Calculated properties

Q: What does r2SCAN give for the (101) facet of tetragonal ULiN2 in I41/amd (top layer Li, then N)?
A: The Δz of surface Li (positive away from the slab center) is -0.23 Å.

Task: estimate the r2SCAN result for the (0001) facet of rhombohedral Rb2PbSe2O8 in R-3m (top layer Rb, then 3 O).
Answer: Δz of surface Rb (positive away from the slab center) -0.10 Å

Q: What does r2SCAN give for the (100) facet of monoclinic Cu2CoSc8 in C2/m (top layer Sc, then Cu)?
A: The Δz of surface Sc (positive away from the slab center) is 0.01 Å.

Q: What does r2SCAN give for the (100) surface of Sr3Hg2 in P4/mbm (ending in half a plane of Sr over Hg)?
A: The Δz of surface Sr (positive away from the slab center) is 0.03 Å.

Task: estimate the r²SCAN+rVV10 result for the (101) facet of tetragonal Bi2Mg2Ba in I4/mmm (top layer Bi, then Mg).
Answer: Δz of surface Bi (positive away from the slab center) 0.05 Å

Task: estimate the r²SCAN+rVV10 result for the (10-1) facet of monoclinic Sc2Te3 in C2/m (top layer Sc2Te3, then Sc2Te3).
Answer: Δz of surface Sc (positive away from the slab center) -0.18 Å

Q: What does r2SCAN give for the (311) facet of monoclinic ZnGd2O4 in C2/m (top layer Gd2ZnO, then 3 O)?
A: The Δz of surface Zn (positive away from the slab center) is -0.40 Å, the Δz of surface O (positive away from the slab center) is -0.08 Å and the Δz of surface Gd (positive away from the slab center) is -0.25 Å.

Task: estimate the r2SCAN result for the (110) facet of orthorhombic Al2SiO4F2 in Pnma (top layer a half-occupied layer of O, then Al, O, O, SiF2, AlO, AlO, SiF2, O, O, Al, 2 O and Al).
Answer: Δz of surface O (positive away from the slab center) -0.16 Å

Q: What does r2SCAN give for the (011) facet of orthorhombic La6Si7Br3 in Pmmn (top layer Br, then Si)?
A: The Δz of surface Br (positive away from the slab center) is -0.07 Å.

Task: estimate the r²SCAN+rVV10 result for the (001) facet of orthorhombic NbCuK2S4 in Fddd (top layer K, then 2 S).
Answer: Δz of surface K (positive away from the slab center) -0.18 Å

Q: What does r2SCAN give for the (0001) surface of Pt2B in P63/mmc (ending in Pt over B)?
A: The Δz of surface Pt (positive away from the slab center) is 0.03 Å.

Q: What does r2SCAN give for the (101) facet of tetragonal TaZrSb in I4/mmm (top layer a half-occupied layer of Ta, then Sb)?
A: The Δz of surface Ta (positive away from the slab center) is -0.60 Å.